At the r²SCAN level, Bi2MgO5 in Pbca shows an electrons' distance to the next band at their edge of 0.46 eV, a holes' least distance to the next band, among the states near their edge of 0.00 eV, a hole mass in the lightest direction of 5.60 mₑ, a hole mass in the heaviest direction of 10.67 mₑ, a distance from the holes' edge to the other spin's of 0.00 eV and a holes' distance to the next band at their edge of 0.08 eV.
At the r2SCANh level, Cu2BeSnTe4 in I-4 shows an energy of formation of -0.29 eV/atom.
According to r2SCAN+rVV10, InSn<sub>2</sub>Sb in I-42d has a density of 5.59 g/cm³, an energy above competing phases of 114 meV/atom, a cohesive energy of 3.08 eV/atom and a states at Fermi level of 0.01 per eV per atom.
At the r2SCAN, from the Fermi surface level, 2H-CaGe<sub>2</sub> shows a mean plasma frequency of 1.49 eV.